DFT results

Within r2SCAN+rVV10, La6CTe5 (C2/m, #12) is found to have a nearest-neighbour La–C distance of 2.75 Å and a nearest-neighbour La–Te distance of 3.19 Å.
Within r2SCAN+rVV10, Tl3Nd2ErSe6 (C2/m) is found to have a nearest-neighbour Er–Se distance of 2.85 Å, a nearest-neighbour Nd–Se distance of 2.95 Å and a nearest-neighbour Tl–Se distance of 3.27 Å.
Within r2SCAN+U+rVV10, Na2CeVCl8 (P2/m) is found to have a nearest-neighbour V–Cl distance of 2.35 Å, a nearest-neighbour Ce–Cl distance of 2.68 Å and a nearest-neighbour Na–Cl distance of 2.72 Å.
Within r2SCAN+rVV10, RbAgBr6 (rubidium silver bromide) (P-1, #2) is found to have a nearest-neighbour spacing d(Br–Br) of 2.39 Å, a nearest-neighbour Ag–Br distance of 2.51 Å and a nearest-neighbour Rb–Br distance of 3.38 Å.
Cs6RuF12 (cesium ruthenium fluoride) (R-3, #148) was studied in DFT (r2SCAN), where its nearest-neighbour Ru–F distance equals 1.87 Å and its nearest-neighbour Cs–F distance equals 2.77 Å.
Within DFT (r2SCAN), ordered CaPd2Ge0.5Si0.5 (P-3m1, #164) is found to have a nearest-neighbour Pd–Si distance of 2.53 Å, a nearest-neighbour Pd–Ge distance of 2.54 Å and a nearest-neighbour Ca–Pd distance of 2.98 Å.
Within r2SCAN+rVV10, MnTe2 (manganese telluride) (R-3m, #166) is found to have a nearest-neighbour Mn–Te distance of 2.72 Å.
BeMnSe2 (beryllium manganese selenide) (I-42d, #122) was studied in DFT (r2SCAN), where its nearest-neighbour Be–Se distance equals 2.25 Å and its nearest-neighbour Mn–Se distance equals 2.52 Å.
ordered Cs0.5Rb0.375Na0.125Br (R-3m, #166) was studied in r2SCAN+rVV10, where its nearest-neighbour Na–Br distance equals 3.21 Å, its nearest-neighbour Rb–Br distance equals 3.39 Å and its nearest-neighbour Cs–Br distance equals 3.55 Å.
K2NaCaI5 (Cmc21) was studied in r2SCAN+rVV10, where its nearest-neighbour Na–I distance equals 2.95 Å, its nearest-neighbour Ca–I distance equals 3.08 Å and its nearest-neighbour K–I distance equals 3.43 Å.
MgPdAu intermetallic (Cmcm, #63) was studied in DFT (r2SCAN), where its nearest-neighbour Mg–Pd distance equals 2.68 Å and its nearest-neighbour Pd–Au distance equals 2.82 Å.
Within DFT (r2SCAN), ZrAl2Ge (zirconium aluminum germanide) (I4/mmm, #139) is found to have a nearest-neighbour spacing d(Al–Al) of 2.75 Å and a nearest-neighbour Zr–Ge distance of 2.75 Å.
CuCoGaO4 (copper cobalt gallium oxide) (Imma, #74) was studied in r2SCAN+U, where its nearest-neighbour Co–O distance equals 1.95 Å, its nearest-neighbour Ga–O distance equals 1.98 Å and its nearest-neighbour Cu–O distance equals 2.00 Å.
Within DFT (r2SCAN), TiNb6Mo2 intermetallic (C2/m, #12) is found to have a nearest-neighbour Nb–Mo distance of 2.75 Å, a nearest-neighbour spacing d(Nb–Nb) of 2.76 Å and a nearest-neighbour Ti–Mo distance of 2.79 Å.
CdNiRhF6 (cadmium nickel rhodium fluoride) (P-31c, #163) was studied in r2SCAN+U, where its nearest-neighbour Ni–F distance equals 2.01 Å, its nearest-neighbour Rh–F distance equals 2.14 Å and its nearest-neighbour Cd–F distance equals 2.25 Å.
TlLuSiS4 (P212121) was studied in DFT (r2SCAN), where its nearest-neighbour Si–S distance equals 2.10 Å, its nearest-neighbour Lu–S distance equals 2.72 Å and its nearest-neighbour Tl–S distance equals 3.18 Å.
Within DFT (r2SCAN), Mg6Cu2Al (Immm) is found to have a nearest-neighbour spacing d(Cu–Cu) of 2.42 Å, a nearest-neighbour Cu–Al distance of 2.61 Å, a nearest-neighbour Mg–Cu distance of 2.62 Å and a nearest-neighbour Mg–Al distance of 2.90 Å.
Within DFT (r2SCAN), TaNb2Ru5 intermetallic (Pbam, #55) is found to have a nearest-neighbour Ta–Ru distance of 2.57 Å and a nearest-neighbour Nb–Ru distance of 2.60 Å.
Within DFT (r2SCAN), V3C2 (vanadium carbide) (Cmcm, #63) is found to have a nearest-neighbour V–C distance of 1.96 Å.
BaRhIrO6 (barium rhodium iridium oxide) (P312, #149) was studied in DFT (r2SCAN), where its nearest-neighbour Ir–O distance equals 1.93 Å, its nearest-neighbour Rh–O distance equals 1.96 Å and its nearest-neighbour Ba–O distance equals 2.69 Å.
Ca10O26P6 (P-3, #147) was studied in DFT (r2SCAN), where its nearest-neighbour spacing d(O–O) equals 1.51 Å, its nearest-neighbour P–O distance equals 1.54 Å and its nearest-neighbour Ca–O distance equals 2.32 Å.
Within DFT (r2SCAN), NbNi2B2 (niobium nickel boride) (I4/mmm, #139) is found to have a nearest-neighbour spacing d(B–B) of 1.77 Å, a nearest-neighbour Ni–B distance of 2.11 Å and a nearest-neighbour Nb–B distance of 2.51 Å.
Within DFT (r2SCAN), Ba2EuBiO6 (P-1) is found to have a nearest-neighbour Bi–O distance of 2.11 Å, a nearest-neighbour Eu–O distance of 2.28 Å and a nearest-neighbour Ba–O distance of 2.75 Å.
Sr6Ga5 intermetallic (Immm, #71) was studied in DFT (r2SCAN), where its nearest-neighbour Sr–Ga distance equals 3.33 Å.
La2HfPt3Ge4 (lanthanum hafnium platinum germanide) (P-4m2, #115) was studied in DFT (r2SCAN), where its nearest-neighbour Pt–Ge distance equals 2.51 Å, its nearest-neighbour Hf–Ge distance equals 2.69 Å and its nearest-neighbour La–Pt distance equals 3.31 Å.
CaRhBi intermetallic (Pnma, #62) was studied in DFT (r2SCAN), where its nearest-neighbour Rh–Bi distance equals 2.73 Å and its nearest-neighbour Ca–Rh distance equals 3.13 Å.
Within DFT (r2SCAN), LaPdGa intermetallic (P-62m, #189) is found to have a nearest-neighbour Pd–Ga distance of 2.69 Å and a nearest-neighbour La–Pd distance of 3.05 Å.
BaSbSe2F (P-1, #2) was studied in r2SCAN+rVV10, where its nearest-neighbour Sb–Se distance equals 2.51 Å and its nearest-neighbour Ba–F distance equals 2.66 Å.
Ac6NpO12 (actinium neptunium oxide) (R-3, #148) was studied in r2SCAN+U, where its nearest-neighbour Np–O distance equals 2.10 Å and its nearest-neighbour Ac–O distance equals 2.44 Å.
Within DFT (r2SCAN), Pt4Cu7 (P1) is found to have a nearest-neighbour spacing d(Cu–Cu) of 2.55 Å and a nearest-neighbour Pt–Cu distance of 2.56 Å.
Within DFT (r2SCAN), Ti4C3Sb (P63/mmc, #194) is found to have a nearest-neighbour Ti–C distance of 2.10 Å and a nearest-neighbour Ti–Sb distance of 2.89 Å.
Within DFT (r2SCAN), TiRh4Ga3 (P4/mmm) is found to have a nearest-neighbour Rh–Ga distance of 2.60 Å and a nearest-neighbour Ti–Rh distance of 2.63 Å.